DFT results

As on Ga's site near the interface of Al2O3 on As-terminated In0.5Ga0.5As(001), 2.2 Å into the In0.5Ga0.5As from interface 2, the lower As-terminated (001) face of In0.5Ga0.5As against Al2O3, at a site bonded to 4 As by hybrid DFT (HSE06) (remark: one site in one model; includes a wider rearrangement of the stack; this method missed its lab check) → Fermi level position above the In$_{0.5}$Ga$_{0.5}$As VBM where the stable charge state changes between +2 and +1 0.20 eV, conduction band minimum of In$_{0.5}$Ga$_{0.5}$As minus the (+2/+1) charge transition level 0.32 eV, defect level (+2/+1) above E$_{V}$ of a-Al$_{2}$O$_{3}$ 3.78 eV, trap level (+2/+1) below E$_{C}$ of a-Al$_{2}$O$_{3}$ 1.66 eV